Relaxed structures from a DFT study of SiH3N(CH3)2 adsorbed on Si-terminated tetragonal MoSi2(112) precovered with 3.6 (Cp) per nm²

They can include metastable forms and reference structures, such as a clean host or a free molecule. Learned potentials proposed many of the starting structures, and made any amorphous part.

A slab (C32H39Mo32NSi81), relaxed in rev-vdW-DF2 with the first 64 atoms held:
185
Lattice="12.8556 0 0 -0.0108 12.8556 0 0 0 30" pbc="T T F"
Si 0.033 0.033 6
Si 6.461 0.033 6
Si 3.244 3.247 6
Si 9.672 3.247 6
Si 0.028 6.461 6
Si 6.456 6.461 6
Si 3.239 9.675 6
Si 9.667 9.675 6
Si 4.03 0.817 6.673
Si 10.458 0.817 6.673
Si 0.814 4.031 6.673
Si 7.242 4.031 6.673
Si 4.025 7.245 6.673
Si 10.453 7.245 6.673
Si 0.808 10.459 6.673
Si 7.236 10.459 6.673
Mo 1.63 1.631 7.321
Mo 8.058 1.631 7.321
Mo 4.841 4.845 7.321
Mo 11.269 4.845 7.321
Mo 1.624 8.059 7.321
Mo 8.052 8.059 7.321
Mo 4.836 11.273 7.321
Mo 11.263 11.273 7.321
Si 5.657 2.445 7.968
Si 12.085 2.445 7.968
Si 2.44 5.659 7.968
Si 8.868 5.659 7.968
Si 5.652 8.873 7.968
Si 12.079 8.873 7.968
Si 2.435 12.087 7.968
Si 8.863 12.087 7.968
Si 0.015 0.015 8.641
Si 6.443 0.015 8.641
Si 3.226 3.229 8.641
Si 9.654 3.229 8.641
Si 0.01 6.443 8.641
Si 6.438 6.443 8.641
Si 3.221 9.657 8.641
Si 9.649 9.657 8.641
Mo 4.042 0.829 9.289
Mo 10.47 0.829 9.289
Mo 0.826 4.043 9.289
Mo 7.253 4.043 9.289
Mo 4.037 7.257 9.289
Mo 10.465 7.257 9.289
Mo 0.82 10.471 9.289
Mo 7.248 10.471 9.289
Si 1.642 1.643 9.937
Si 8.069 1.643 9.937
Si 4.853 4.857 9.937
Si 11.281 4.857 9.937
Si 1.636 8.071 9.937
Si 8.064 8.071 9.937
Si 4.847 11.285 9.937
Si 11.275 11.285 9.937
Si 5.639 2.427 10.609
Si 12.066 2.427 10.609
Si 2.422 5.641 10.609
Si 8.85 5.641 10.609
Si 5.633 8.855 10.609
Si 12.061 8.855 10.609
Si 2.417 12.069 10.609
Si 8.845 12.069 10.609
Mo 0.015 0.024 11.242
Mo 3.226 3.227 11.244
Mo 0.009 6.451 11.241
Mo 3.221 9.654 11.247
Mo 6.441 0.014 11.262
Mo 9.661 3.227 11.266
Mo 6.434 6.443 11.262
Mo 9.657 9.656 11.269
Si 0.804 4.025 11.834
Si 0.796 10.455 11.839
Si 4.029 0.811 11.861
Si 10.457 0.812 11.864
Si 7.235 4.032 11.869
Si 4.024 7.24 11.862
Si 10.449 7.243 11.863
Si 7.23 10.459 11.872
Si 1.646 1.619 12.736
Si 8.053 1.631 12.749
Si 1.644 8.048 12.735
Si 4.846 4.844 12.761
Si 11.265 4.857 12.753
Si 8.05 8.059 12.755
Si 4.84 11.275 12.765
Si 11.263 11.289 12.765
Mo 5.633 2.419 13.132
Mo 2.402 5.616 13.133
Mo 8.839 5.639 13.14
Mo 5.627 8.846 13.136
Mo 2.397 12.046 13.134
Mo 8.835 12.069 13.145
Mo 12.051 2.41 13.171
Mo 12.049 8.836 13.172
Si 3.278 3.221 13.831
Si 0.027 6.461 13.834
Si 3.277 9.65 13.836
Si 0.031 0.04 13.854
Si 6.463 0.038 13.862
Si 9.657 3.248 13.861
Si 6.458 6.466 13.862
Si 9.663 9.674 13.868
Si 0.818 3.973 14.28
Si 0.831 10.387 14.287
Si 4 0.766 14.456
Si 10.422 0.769 14.476
Si 7.221 3.985 14.467
Si 10.45 7.15 14.473
Si 3.999 7.172 14.458
Si 7.231 10.401 14.47
H 2.459 0.965 16.242
H 2.488 7.532 16.253
C 10.707 0.71 16.447
C 3.539 0.754 16.359
C 7.026 4.008 16.404
H 11.007 4.825 16.382
C 10.681 7.07 16.435
C 3.531 7.178 16.365
C 7.078 10.448 16.416
H 11.364 11.391 16.393
H 5.926 4.088 16.468
H 5.984 10.552 16.51
H 3.135 4.94 16.566
C 11.42 5.802 16.621
H 3.441 11.34 16.569
C 11.628 12.429 16.59
H 7.255 1.767 16.687
H 7.293 8.207 16.712
H 9.685 0.594 16.827
H 9.644 7.108 16.793
C 11.487 1.883 16.871
H 11.087 2.891 16.922
C 11.615 8.113 16.896
H 11.384 9.176 16.921
H 7.639 12.586 16.919
C 0.01 0.063 16.975
C 7.587 2.76 16.98
C 3.654 5.817 16.953
H 7.54 6.149 16.956
C 7.651 9.2 16.978
C 3.833 12.281 16.953
H 4.226 2.796 17.088
C 7.737 5.091 17.118
C 12.679 6.09 17.08
H 4.506 9.098 17.092
C 7.838 11.529 17.08
H 0.904 12.328 17.113
C 12.767 1.492 17.158
C 4.251 1.717 17.227
C 12.797 7.522 17.247
C 4.385 8.025 17.225
H 0.617 5.37 17.283
H 0.729 2.143 17.468
H 0.837 8.04 17.586
C 8.651 9.529 17.845
H 1.501 10.266 17.846
C 8.528 3.091 17.909
C 8.767 10.974 17.91
C 8.621 4.539 17.996
C 4.522 5.872 18.002
C 4.664 12.463 18.019
C 4.927 1.027 18.19
C 4.982 7.24 18.166
H 9.273 8.834 18.408
H 9.123 2.395 18.5
H 9.491 11.511 18.523
H 4.842 5.032 18.62
H 5.093 11.678 18.642
H 9.3 5.08 18.654
H 5.701 7.57 18.916
H 5.569 1.459 18.956
Si 1.2 10.461 19.315
H 12.604 10.154 19.486
H 1.519 11.878 19.648
H 2.45 7.41 19.84
H 0.761 7.832 20.249
H 4.228 9.337 20.16
N 2.103 9.453 20.381
C 1.813 8.031 20.502
H 3.587 10.9 20.747
C 3.451 9.81 20.793
H 1.982 7.696 21.541
H 3.628 9.488 21.835

A slab (C32H39Mo32NSi81), relaxed in rev-vdW-DF2 with the first 64 atoms held:
185
Lattice="12.8556 0 0 -0.0108 12.8556 0 0 0 30" pbc="T T F"
Si 0.033 0.033 6
Si 6.461 0.033 6
Si 3.244 3.247 6
Si 9.672 3.247 6
Si 0.028 6.461 6
Si 6.456 6.461 6
Si 3.239 9.675 6
Si 9.667 9.675 6
Si 4.03 0.817 6.673
Si 10.458 0.817 6.673
Si 0.814 4.031 6.673
Si 7.242 4.031 6.673
Si 4.025 7.245 6.673
Si 10.453 7.245 6.673
Si 0.808 10.459 6.673
Si 7.236 10.459 6.673
Mo 1.63 1.631 7.321
Mo 8.058 1.631 7.321
Mo 4.841 4.845 7.321
Mo 11.269 4.845 7.321
Mo 1.624 8.059 7.321
Mo 8.052 8.059 7.321
Mo 4.836 11.273 7.321
Mo 11.263 11.273 7.321
Si 5.657 2.445 7.968
Si 12.085 2.445 7.968
Si 2.44 5.659 7.968
Si 8.868 5.659 7.968
Si 5.652 8.873 7.968
Si 12.079 8.873 7.968
Si 2.435 12.087 7.968
Si 8.863 12.087 7.968
Si 0.015 0.015 8.641
Si 6.443 0.015 8.641
Si 3.226 3.229 8.641
Si 9.654 3.229 8.641
Si 0.01 6.443 8.641
Si 6.438 6.443 8.641
Si 3.221 9.657 8.641
Si 9.649 9.657 8.641
Mo 4.042 0.829 9.289
Mo 10.47 0.829 9.289
Mo 0.826 4.043 9.289
Mo 7.253 4.043 9.289
Mo 4.037 7.257 9.289
Mo 10.465 7.257 9.289
Mo 0.82 10.471 9.289
Mo 7.248 10.471 9.289
Si 1.642 1.643 9.937
Si 8.069 1.643 9.937
Si 4.853 4.857 9.937
Si 11.281 4.857 9.937
Si 1.636 8.071 9.937
Si 8.064 8.071 9.937
Si 4.847 11.285 9.937
Si 11.275 11.285 9.937
Si 5.639 2.427 10.609
Si 12.066 2.427 10.609
Si 2.422 5.641 10.609
Si 8.85 5.641 10.609
Si 5.633 8.855 10.609
Si 12.061 8.855 10.609
Si 2.417 12.069 10.609
Si 8.845 12.069 10.609
Mo 0.016 0.023 11.241
Mo 3.225 3.227 11.243
Mo 0.009 6.451 11.242
Mo 3.221 9.655 11.246
Mo 6.441 0.014 11.261
Mo 9.661 3.227 11.267
Mo 6.434 6.443 11.262
Mo 9.656 9.655 11.269
Si 0.804 4.024 11.835
Si 0.797 10.454 11.84
Si 4.031 0.809 11.861
Si 10.456 0.813 11.864
Si 7.235 4.03 11.869
Si 4.023 7.24 11.861
Si 10.45 7.242 11.863
Si 7.229 10.46 11.871
Si 1.645 1.619 12.734
Si 1.643 8.049 12.736
Si 8.052 1.631 12.756
Si 4.846 4.846 12.76
Si 11.264 4.858 12.755
Si 8.049 8.059 12.753
Si 4.841 11.276 12.77
Si 11.261 11.288 12.762
Mo 5.63 2.42 13.131
Mo 2.401 5.616 13.133
Mo 8.838 5.638 13.141
Mo 5.627 8.845 13.136
Mo 2.397 12.046 13.136
Mo 8.835 12.068 13.143
Mo 12.053 2.409 13.171
Mo 12.049 8.836 13.173
Si 0.029 0.037 13.847
Si 3.271 3.231 13.826
Si 0.022 6.465 13.839
Si 3.274 9.653 13.835
Si 6.457 0.042 13.864
Si 9.655 3.248 13.863
Si 6.454 6.468 13.862
Si 9.659 9.675 13.866
Si 0.798 3.991 14.282
Si 0.821 10.398 14.289
Si 3.955 0.81 14.457
Si 10.428 0.761 14.474
Si 7.201 4.002 14.468
Si 3.988 7.182 14.457
Si 10.428 7.169 14.473
Si 7.225 10.408 14.469
H 2.474 7.554 16.245
H 2.416 0.914 16.265
C 10.71 0.694 16.437
C 3.51 0.793 16.364
C 7.012 3.995 16.407
H 11.056 4.844 16.382
C 10.653 7.078 16.432
C 3.513 7.189 16.358
C 7.074 10.451 16.414
H 11.29 11.354 16.398
H 5.911 4.026 16.483
H 5.982 10.579 16.505
H 7.334 1.761 16.646
H 3.083 4.96 16.561
C 11.433 5.835 16.624
H 3.601 11.385 16.604
C 11.589 12.381 16.605
H 7.233 8.206 16.724
H 9.687 0.612 16.822
H 9.613 7.076 16.783
C 11.525 1.841 16.873
H 11.164 2.865 16.907
C 11.544 8.149 16.913
H 11.275 9.202 16.934
H 7.681 12.577 16.914
C 7.632 2.761 16.951
H 4.047 2.895 17.046
C 3.609 5.829 16.955
H 7.446 6.145 16.992
C 7.61 9.191 16.989
C 3.928 12.36 16.967
C 12.818 12.823 17.031
C 7.69 5.094 17.129
C 12.673 6.164 17.108
H 4.513 9.097 17.09
C 7.852 11.516 17.082
C 12.779 1.403 17.199
C 4.169 1.823 17.195
C 4.365 8.028 17.231
H 0.837 12.199 17.221
H 0.629 5.47 17.325
C 12.739 7.598 17.287
H 0.754 2.024 17.535
H 0.75 8.143 17.659
C 8.575 3.114 17.872
C 8.603 9.5 17.871
C 8.754 10.944 17.929
C 8.61 4.562 17.983
C 4.449 5.879 18.026
C 4.782 12.625 17.997
C 4.933 1.206 18.141
H 2.014 10.05 18.111
C 4.923 7.242 18.195
H 9.205 2.434 18.443
H 9.197 8.792 18.448
H 9.277 5.118 18.642
H 9.48 11.469 18.55
H 5.296 11.889 18.616
H 4.74 5.038 18.657
H 5.561 1.7 18.882
H 12.376 10.579 18.855
H 5.623 7.57 18.963
C 2.203 10.043 19.208
H 1.95 0.705 19.357
H 3.257 10.314 19.361
H 2.066 9.002 19.558
C 12.786 10.566 19.885
N 1.331 10.946 19.931
H 12.65 9.543 20.282
Si 1.864 12.513 20.428
H 12.181 11.254 20.494
H 3.239 12.373 20.994
H 0.906 0.135 21.458

A slab (C32H39Mo32NSi81), relaxed in rev-vdW-DF2 with the first 64 atoms held:
185
Lattice="12.8556 0 0 -0.0108 12.8556 0 0 0 30" pbc="T T F"
Si 0.033 0.033 6
Si 6.461 0.033 6
Si 3.244 3.247 6
Si 9.672 3.247 6
Si 0.028 6.461 6
Si 6.456 6.461 6
Si 3.239 9.675 6
Si 9.667 9.675 6
Si 4.03 0.817 6.673
Si 10.458 0.817 6.673
Si 0.814 4.031 6.673
Si 7.242 4.031 6.673
Si 4.025 7.245 6.673
Si 10.453 7.245 6.673
Si 0.808 10.459 6.673
Si 7.236 10.459 6.673
Mo 1.63 1.631 7.321
Mo 8.058 1.631 7.321
Mo 4.841 4.845 7.321
Mo 11.269 4.845 7.321
Mo 1.624 8.059 7.321
Mo 8.052 8.059 7.321
Mo 4.836 11.273 7.321
Mo 11.263 11.273 7.321
Si 5.657 2.445 7.968
Si 12.085 2.445 7.968
Si 2.44 5.659 7.968
Si 8.868 5.659 7.968
Si 5.652 8.873 7.968
Si 12.079 8.873 7.968
Si 2.435 12.087 7.968
Si 8.863 12.087 7.968
Si 0.015 0.015 8.641
Si 6.443 0.015 8.641
Si 3.226 3.229 8.641
Si 9.654 3.229 8.641
Si 0.01 6.443 8.641
Si 6.438 6.443 8.641
Si 3.221 9.657 8.641
Si 9.649 9.657 8.641
Mo 4.042 0.829 9.289
Mo 10.47 0.829 9.289
Mo 0.826 4.043 9.289
Mo 7.253 4.043 9.289
Mo 4.037 7.257 9.289
Mo 10.465 7.257 9.289
Mo 0.82 10.471 9.289
Mo 7.248 10.471 9.289
Si 1.642 1.643 9.937
Si 8.069 1.643 9.937
Si 4.853 4.857 9.937
Si 11.281 4.857 9.937
Si 1.636 8.071 9.937
Si 8.064 8.071 9.937
Si 4.847 11.285 9.937
Si 11.275 11.285 9.937
Si 5.639 2.427 10.609
Si 12.066 2.427 10.609
Si 2.422 5.641 10.609
Si 8.85 5.641 10.609
Si 5.633 8.855 10.609
Si 12.061 8.855 10.609
Si 2.417 12.069 10.609
Si 8.845 12.069 10.609
Mo 0.014 6.443 11.241
Mo 6.44 6.44 11.249
Mo 0.01 0.012 11.259
Mo 6.441 0.015 11.267
Mo 3.229 3.227 11.265
Mo 9.651 3.235 11.253
Mo 3.22 9.657 11.252
Mo 9.649 9.654 11.251
Si 10.447 7.244 11.833
Si 7.218 10.468 11.848
Si 4.024 0.821 11.879
Si 10.452 0.809 11.873
Si 0.819 4.02 11.868
Si 7.246 4.017 11.877
Si 4.007 7.249 11.858
Si 0.815 10.444 11.872
Si 4.823 4.843 12.727
Si 11.296 4.831 12.718
Si 8.054 8.052 12.69
Si 11.265 11.29 12.738
Si 1.645 1.631 12.775
Si 8.055 1.644 12.778
Si 1.638 8.078 12.789
Si 4.835 11.278 12.773
Mo 12.063 2.418 13.128
Mo 2.418 5.636 13.121
Mo 5.626 8.835 13.128
Mo 12.041 8.835 13.142
Mo 2.405 12.057 13.129
Mo 8.835 12.055 13.145
Mo 5.631 2.436 13.161
Mo 8.84 5.626 13.155
Si 0.026 0.076 13.849
Si 9.672 3.261 13.831
Si 0.083 6.435 13.828
Si 6.436 6.47 13.811
Si 9.717 9.679 13.832
Si 6.497 0.029 13.867
Si 3.251 3.244 13.881
Si 3.243 9.691 13.852
Si 10.528 7.085 14.267
Si 7.39 10.167 14.374
Si 4.116 0.675 14.471
Si 10.343 0.877 14.483
Si 0.799 3.993 14.477
Si 7.057 4.149 14.507
Si 4.029 7.182 14.457
Si 0.585 10.578 14.476
H 7.169 7.368 15.95
H 11.064 4.329 16.06
H 1.704 1.19 16.22
H 8.063 3.143 16.311
H 3.514 5.773 16.279
H 1.684 7.71 16.259
H 3.585 12.154 16.331
C 3.82 0.384 16.395
C 10.389 0.665 16.433
C 0.435 4.007 16.405
C 7.468 4.084 16.403
C 3.771 6.841 16.379
H 12.213 8.348 16.42
H 5.296 9.593 16.378
H 1.622 9.803 16.436
N 7.391 9.997 16.358
C 0.613 10.256 16.414
H 5.745 11.321 16.388
H 10.453 12.419 16.472
H 0.397 2.923 16.591
C 11.963 4.656 16.578
H 9.288 5.429 16.65
H 8.145 1.04 16.735
H 9.365 10.698 16.702
H 8.095 11.956 16.684
C 2.619 1.161 16.809
C 2.636 7.7 16.783
H 9.351 8.245 16.759
C 5.998 10.329 16.786
Si 7.868 8.288 16.867
C 12.417 9.313 16.882
H 12.537 1.034 17.039
C 8.337 10.94 17.005
C 9.165 1.228 17.069
C 8.359 5.062 17.08
C 11.493 1.282 17.203
H 5.542 3.179 17.197
C 1.315 4.735 17.348
C 6.383 3.841 17.383
C 4.795 7.079 17.418
C 0.526 11.386 17.369
H 1.2 12.238 17.369
H 5.831 0.295 17.492
C 4.812 0.677 17.461
H 2.364 4.501 17.51
C 12.078 5.659 17.495
H 5.725 6.527 17.479
H 11.275 6.318 17.832
C 2.983 8.397 17.907
H 5.931 10.338 17.884
C 2.88 1.797 17.985
C 0.588 5.701 17.98
C 11.784 9.854 17.96
C 9.535 2.07 18.077
H 8.255 10.876 18.104
C 10.982 2.097 18.164
C 7.878 5.294 18.336
C 4.311 7.985 18.316
H 7.439 8.237 18.291
C 12.386 11.14 18.266
C 4.237 1.485 18.393
H 2.358 9.117 18.437
H 2.193 2.437 18.536
C 6.645 4.544 18.52
H 10.971 9.392 18.523
H 8.856 2.654 18.697
H 0.965 6.405 18.719
H 11.554 2.692 18.876
H 8.351 5.913 19.1
H 12.086 11.797 19.082
H 4.83 8.347 19.205
H 4.722 1.869 19.291
H 6.029 4.566 19.419

A slab (C32H39Mo32NSi81), relaxed in rev-vdW-DF2 with the first 64 atoms held:
185
Lattice="12.8556 0 0 -0.0108 12.8556 0 0 0 30" pbc="T T F"
Si 0.033 0.033 6
Si 6.461 0.033 6
Si 3.244 3.247 6
Si 9.672 3.247 6
Si 0.028 6.461 6
Si 6.456 6.461 6
Si 3.239 9.675 6
Si 9.667 9.675 6
Si 4.03 0.817 6.673
Si 10.458 0.817 6.673
Si 0.814 4.031 6.673
Si 7.242 4.031 6.673
Si 4.025 7.245 6.673
Si 10.453 7.245 6.673
Si 0.808 10.459 6.673
Si 7.236 10.459 6.673
Mo 1.63 1.631 7.321
Mo 8.058 1.631 7.321
Mo 4.841 4.845 7.321
Mo 11.269 4.845 7.321
Mo 1.624 8.059 7.321
Mo 8.052 8.059 7.321
Mo 4.836 11.273 7.321
Mo 11.263 11.273 7.321
Si 5.657 2.445 7.968
Si 12.085 2.445 7.968
Si 2.44 5.659 7.968
Si 8.868 5.659 7.968
Si 5.652 8.873 7.968
Si 12.079 8.873 7.968
Si 2.435 12.087 7.968
Si 8.863 12.087 7.968
Si 0.015 0.015 8.641
Si 6.443 0.015 8.641
Si 3.226 3.229 8.641
Si 9.654 3.229 8.641
Si 0.01 6.443 8.641
Si 6.438 6.443 8.641
Si 3.221 9.657 8.641
Si 9.649 9.657 8.641
Mo 4.042 0.829 9.289
Mo 10.47 0.829 9.289
Mo 0.826 4.043 9.289
Mo 7.253 4.043 9.289
Mo 4.037 7.257 9.289
Mo 10.465 7.257 9.289
Mo 0.82 10.471 9.289
Mo 7.248 10.471 9.289
Si 1.642 1.643 9.937
Si 8.069 1.643 9.937
Si 4.853 4.857 9.937
Si 11.281 4.857 9.937
Si 1.636 8.071 9.937
Si 8.064 8.071 9.937
Si 4.847 11.285 9.937
Si 11.275 11.285 9.937
Si 5.639 2.427 10.609
Si 12.066 2.427 10.609
Si 2.422 5.641 10.609
Si 8.85 5.641 10.609
Si 5.633 8.855 10.609
Si 12.061 8.855 10.609
Si 2.417 12.069 10.609
Si 8.845 12.069 10.609
Mo 0.016 0.022 11.241
Mo 3.225 3.228 11.241
Mo 0.009 6.451 11.242
Mo 3.221 9.655 11.247
Mo 6.442 0.015 11.261
Mo 9.661 3.227 11.267
Mo 6.435 6.443 11.262
Mo 9.656 9.655 11.268
Si 0.805 4.024 11.835
Si 0.799 10.453 11.839
Si 4.034 0.806 11.859
Si 10.455 0.813 11.865
Si 7.235 4.029 11.87
Si 4.023 7.241 11.861
Si 10.45 7.242 11.863
Si 7.227 10.463 11.873
Si 1.645 1.621 12.73
Si 1.643 8.051 12.737
Si 8.053 1.631 12.762
Si 4.848 4.847 12.76
Si 11.263 4.859 12.755
Si 8.047 8.058 12.75
Si 4.843 11.279 12.779
Si 11.261 11.288 12.759
Mo 5.628 2.419 13.13
Mo 2.401 5.618 13.134
Mo 8.837 5.638 13.143
Mo 5.627 8.845 13.136
Mo 2.397 12.047 13.136
Mo 8.838 12.067 13.144
Mo 12.054 2.409 13.171
Mo 12.048 8.836 13.174
Si 0.029 0.036 13.841
Si 3.265 3.242 13.82
Si 0.02 6.469 13.843
Si 3.274 9.658 13.835
Si 6.457 0.045 13.867
Si 9.658 3.248 13.866
Si 6.454 6.468 13.864
Si 9.659 9.674 13.862
Si 0.783 4.004 14.282
Si 0.814 10.405 14.289
Si 10.443 0.75 14.481
Si 3.911 0.858 14.451
Si 7.198 3.997 14.468
Si 3.985 7.192 14.458
Si 10.42 7.175 14.474
Si 7.236 10.394 14.472
H 2.478 7.585 16.247
H 2.381 0.716 16.277
C 10.722 0.694 16.442
C 3.478 0.8 16.364
C 7.007 3.973 16.407
H 11.166 4.887 16.42
C 10.654 7.1 16.437
C 3.51 7.198 16.36
C 7.101 10.429 16.415
H 11.248 11.34 16.422
H 5.906 3.99 16.488
H 3.042 4.977 16.511
H 6.014 10.591 16.522
H 7.345 1.737 16.627
C 11.497 5.902 16.633
H 3.99 11.456 16.618
C 11.567 12.358 16.635
H 7.166 8.182 16.739
H 9.697 0.64 16.828
H 9.616 7.055 16.791
C 11.559 1.822 16.892
C 7.64 2.739 16.935
H 11.226 2.856 16.91
C 3.578 5.826 16.93
C 11.498 8.222 16.885
H 11.174 9.26 16.897
H 7.792 12.531 16.906
H 3.64 2.976 17.006
H 7.44 6.122 17.002
C 7.582 9.152 17.001
C 4.155 12.48 16.954
C 7.688 5.07 17.13
C 12.73 6.301 17.085
H 4.535 9.075 17.142
C 7.915 11.466 17.087
C 12.795 12.769 17.09
C 3.963 1.947 17.158
C 12.728 7.739 17.238
C 12.791 1.351 17.253
H 0.724 5.652 17.297
C 4.371 8.005 17.253
H 0.79 12.12 17.298
H 0.776 1.953 17.601
H 0.721 8.335 17.57
C 8.592 3.09 17.848
C 5.007 0.062 17.937
C 8.567 9.426 17.901
C 8.622 4.537 17.968
C 4.416 5.839 18.004
C 8.778 10.863 17.951
C 4.873 1.499 18.07
C 4.911 7.19 18.203
H 2.106 10.329 18.155
H 9.23 2.409 18.409
H 9.117 8.699 18.497
H 5.669 12.297 18.527
H 4.691 4.981 18.619
H 9.296 5.092 18.621
H 9.514 11.363 18.582
H 5.434 2.111 18.775
H 5.608 7.493 18.984
C 1.975 10.042 19.223
H 2.427 12.759 19.175
H 2.266 8.985 19.319
H 0.897 10.126 19.459
H 5.373 10.236 19.607
N 2.758 10.869 20.118
C 2.33 12.258 20.157
H 1.27 12.319 20.466
Si 4.304 10.33 20.663
H 2.931 12.824 20.882
H 4.158 8.954 21.226
H 4.766 11.297 21.701

A slab (C32H39Mo32NSi81), relaxed in rev-vdW-DF2 with the first 64 atoms held:
185
Lattice="12.8556 0 0 -0.0108 12.8556 0 0 0 30" pbc="T T F"
Si 0.033 0.033 6
Si 6.461 0.033 6
Si 3.244 3.247 6
Si 9.672 3.247 6
Si 0.028 6.461 6
Si 6.456 6.461 6
Si 3.239 9.675 6
Si 9.667 9.675 6
Si 4.03 0.817 6.672
Si 10.458 0.817 6.672
Si 0.814 4.031 6.672
Si 7.242 4.031 6.672
Si 4.025 7.245 6.672
Si 10.453 7.245 6.672
Si 0.808 10.459 6.672
Si 7.236 10.459 6.672
Mo 1.63 1.631 7.32
Mo 8.058 1.631 7.32
Mo 4.841 4.845 7.32
Mo 11.269 4.845 7.32
Mo 1.624 8.059 7.32
Mo 8.052 8.059 7.32
Mo 4.836 11.273 7.32
Mo 11.263 11.273 7.32
Si 5.657 2.445 7.968
Si 12.085 2.445 7.968
Si 2.44 5.659 7.968
Si 8.868 5.659 7.968
Si 5.652 8.873 7.968
Si 12.079 8.873 7.968
Si 2.435 12.087 7.968
Si 8.863 12.087 7.968
Si 0.015 0.015 8.641
Si 6.443 0.015 8.641
Si 3.226 3.229 8.641
Si 9.654 3.229 8.641
Si 0.01 6.443 8.641
Si 6.438 6.443 8.641
Si 3.221 9.657 8.641
Si 9.649 9.657 8.641
Mo 4.042 0.829 9.289
Mo 10.47 0.829 9.289
Mo 0.826 4.043 9.289
Mo 7.253 4.043 9.289
Mo 4.037 7.257 9.289
Mo 10.465 7.257 9.289
Mo 0.82 10.471 9.289
Mo 7.248 10.471 9.289
Si 1.642 1.643 9.937
Si 8.069 1.643 9.937
Si 4.853 4.857 9.937
Si 11.281 4.857 9.937
Si 1.636 8.071 9.937
Si 8.064 8.071 9.937
Si 4.848 11.285 9.937
Si 11.275 11.285 9.937
Si 5.639 2.427 10.609
Si 12.066 2.427 10.609
Si 2.422 5.641 10.609
Si 8.85 5.641 10.609
Si 5.633 8.855 10.609
Si 12.061 8.855 10.609
Si 2.417 12.068 10.609
Si 8.844 12.068 10.609
Mo 0.016 0.024 11.243
Mo 3.227 3.227 11.245
Mo 0.009 6.451 11.241
Mo 3.221 9.654 11.247
Mo 6.441 0.014 11.262
Mo 9.661 3.227 11.266
Mo 6.435 6.443 11.262
Mo 9.656 9.656 11.269
Si 0.803 4.025 11.834
Si 0.797 10.455 11.84
Si 4.028 0.812 11.861
Si 10.457 0.812 11.864
Si 7.235 4.032 11.87
Si 4.023 7.24 11.862
Si 10.45 7.243 11.863
Si 7.229 10.46 11.872
Si 1.647 1.617 12.737
Si 8.052 1.631 12.747
Si 1.643 8.048 12.735
Si 4.845 4.844 12.762
Si 11.265 4.857 12.753
Si 8.05 8.059 12.752
Si 4.84 11.273 12.765
Si 11.263 11.29 12.765
Mo 5.633 2.419 13.132
Mo 2.402 5.616 13.132
Mo 8.839 5.639 13.14
Mo 5.628 8.845 13.136
Mo 2.398 12.045 13.134
Mo 8.835 12.069 13.145
Mo 12.051 2.409 13.169
Mo 12.048 8.836 13.172
Si 3.279 3.218 13.832
Si 0.027 6.461 13.836
Si 3.277 9.647 13.836
Si 0.032 0.04 13.856
Si 6.466 0.037 13.862
Si 9.658 3.247 13.86
Si 6.46 6.464 13.861
Si 9.664 9.674 13.867
Si 0.822 3.969 14.278
Si 0.831 10.388 14.287
Si 4.015 0.75 14.456
Si 10.422 0.77 14.476
Si 7.226 3.98 14.467
Si 4.005 7.164 14.458
Si 10.448 7.151 14.473
Si 7.239 10.389 14.47
H 2.481 0.983 16.242
H 2.491 7.521 16.249
C 3.553 0.739 16.359
C 10.713 0.718 16.449
C 7.029 4.014 16.404
H 11.024 4.837 16.388
C 10.679 7.079 16.435
C 3.531 7.163 16.364
C 7.079 10.452 16.415
H 11.399 11.408 16.405
H 5.93 4.106 16.467
H 5.986 10.581 16.504
H 3.129 4.925 16.555
C 11.429 5.818 16.622
H 3.389 11.325 16.557
C 11.65 12.451 16.593
H 7.238 1.773 16.706
H 7.239 8.21 16.738
H 9.695 0.593 16.834
H 9.642 7.111 16.794
C 11.479 1.904 16.862
H 11.064 2.906 16.909
C 3.646 5.799 16.949
H 7.561 6.154 16.939
C 11.605 8.131 16.889
H 11.365 9.191 16.912
C 3.806 12.253 16.948
H 7.689 12.582 16.895
C 0.028 0.104 16.968
C 7.579 2.766 16.99
C 7.621 9.197 16.991
C 12.766 1.532 17.143
H 4.299 2.755 17.102
C 7.749 5.096 17.111
C 12.689 6.119 17.073
H 4.51 9.078 17.105
C 7.862 11.522 17.068
H 0.929 12.381 17.106
C 4.291 1.675 17.235
C 12.796 7.552 17.235
C 4.382 8.005 17.235
H 0.634 5.407 17.272
H 0.721 2.197 17.443
H 0.833 8.079 17.566
C 8.521 3.096 17.919
C 8.629 9.512 17.856
H 1.421 10.303 17.858
C 8.779 10.955 17.904
C 8.626 4.543 17.995
C 4.503 5.849 18.007
C 4.638 12.405 18.017
C 4.943 0.96 18.196
C 4.966 7.215 18.18
H 9.234 8.808 18.426
H 9.108 2.399 18.516
H 9.516 11.482 18.51
H 4.814 5.006 18.625
H 9.309 5.084 18.65
H 5.039 11.604 18.64
H 5.678 7.54 18.938
H 5.595 1.369 18.968
Si 1.121 10.483 19.329
H 12.524 10.178 19.498
H 1.441 11.897 19.677
H 2.376 7.427 19.827
H 0.684 7.842 20.229
H 4.147 9.345 20.163
N 2.022 9.464 20.384
C 1.734 8.041 20.49
C 3.371 9.816 20.799
H 3.51 10.905 20.762
H 1.897 7.696 21.527
H 3.547 9.485 21.839
